Simulation summary

## Ba3As2Sb (space group P-62m)
HSE results
mean atomic volume: 38.5 Å³ per atom